vdW-DF2 gives the WMoO₅(010) surface (Amm2) (9.3 Å film) a work function Φ of 4.23 eV.
PBEsol gives the Zn₂SeTe(112̄0) surface (R3m) (4.1 Å film) an ionisation energy of 5.57 eV.
PW91 gives Ti₇NbC₄ (R3m) a DOS near EF (about ±0.4 eV) of 0.568 states/eV per atom.
In experiments on AlSb (F-43m), the band gap is 1.65 eV (300 K). PBE gives B3 aluminium antimonide a calculated band gap of 1.24 eV.
MS2 predicts that the Si₂CGe(112̄0) surface (P3m1) (5.1 Å film) (remark: doubtful: it includes the strain energy of another functional's geometry) has a surface energy of 0.78 J/m^2.
In the lab, CuInSe2 (I-42d) shows a formation enthalpy of -200 kJ/mol. PBEsol gives chalcopyrite copper indium selenide an enthalpy of formation of -0.41 eV per atom.
PBEsol gives a sheet of HfSnSe4 a lattice parameter a of 3.731 angstrom, a b of 6.619 angstrom, a mean nearest-neighbour (NN) spacing of 2.674 angstrom, a vertical distance between the top and bottom atoms of 3.167 angstrom and a mean bond length at the Hf site for 6-fold coordination of 2.672 angstrom.
optB88-vdW predicts that the HfZr₂TiN₂(010) surface (Amm2) (3.8 Å film) has a calculated band gap of 0.00 eV.
r2SCAN predicts that Sb substituting for Te in trigonal Te (P3221) (1 in 27) (remark: doubtful) has a substitutional energy of 0.16 eV.
HSE06 predicts that the (110) surface of 3C-SiC (F-43m) (6.2 Å film, hydrogen-capped) has an E_vac − E_CBM of 2.36 eV.
LDA gives the corundum-type diindium trisulfide(0001) surface (11.6 Å film) a mean nearest-neighbour (NN) spacing of 2.535 angstrom, a height difference between the highest and lowest nuclei in the film of 8.941 angstrom and a shortest interatomic contact of 2.467 angstrom.
HSE06 gives the SnGeSb₂Te₅(010) surface (Cm) (12.2 Å film) an ionisation energy of 4.83 eV.
LDA gives the GaAlAs₂(100) surface (Pmn2₁) (4.1 Å film) (remark: doubtful: it includes the strain energy of another functional's geometry) a surface energy of 0.68 J/m^2.
MS2 predicts that the rock-salt caesium chloride(110) surface (Fm3̄m) (14.6 Å film) (remark: doubtful: it includes the strain energy of another functional's geometry) has a surface energy of 0.20 J/m^2.
PBEsol predicts that a neutral Ir antisite on the Ru site (Ir_Ru) in TiRuIrAl (Cmm2) (under +3.6% of biaxial strain in the (110) plane, 32-atom cell) has an average outward relaxation of the first-neighbor shell around the defect of 0.018 angstrom and a largest displacement of a host atom of 0.022 angstrom.
PBEsol gives a Cl dopant on a C site (Cl_C) in Hf₂CN (P1̄) (1 in 8) (remark: doubtful: it includes the strain energy of another functional's geometry) a substitutional energy of 2.36 eV.
GFN1-xTB (tight binding) predicts that SnSi₅Ge₆ (P4̄m2) has a C44 of 40.35 GPa.
LDA predicts that a neutral C antisite on the S site (C_S) in zirconium sulfocarbide MAX phase (32-atom cell) has a DOS near EF (about ±0.4 eV) of 0.257 states/eV per atom.
PET-OMat-S (machine-learned potential) gives PtPdNi2Si3Ge (Pm) a K0 of 152 GPa.
PBEsol gives a Zr dopant on a Ti site (Zr_Ti) (site 3 of 3) in Ti₃PtSi₄ (Pm) (1 in 12) a DOS near EF (about ±0.4 eV) of 0.601 states/eV per atom.
PBEsol gives an isolated sheet of Sn₃Ge₃H₂ (with Cl for the outermost H) a mean nearest-neighbour (NN) spacing of 2.413 angstrom, a vertical distance between the top and bottom atoms of 13.82 angstrom and a nearest-neighbour separation between a substitutional atom and the host film of 2.194 angstrom.
r2SCAN+SOC predicts that the SnGe(001) surface (Pmma) (18.5 Å film, hydrogen-capped) has a calculated band gap of 0.00 eV.
LDA predicts that a sheet of HfZr2TiSe8 (P2/m) (1 layer) has an E_vac − E_CBM of 5.55 eV.
PW91 predicts that a neutral Ni vacancy in CoNi3Si8 (Pm-3m) (24-atom cell) has a DOS near EF (about ±0.4 eV) of 0.274 states/eV per atom.